Simulation summary

Cs2PdTe2 in Immm by HSE06 -> calculated band gap 1.29 eV
LiYSe2 in P4/mmm by HSE06 -> calculated band gap 0.96 eV
Hf5Mg in P4/mmm by HSE06 -> calculated band gap 0.00 eV
Y2RuNi3 in R-3m by HSE06 -> calculated band gap 0.00 eV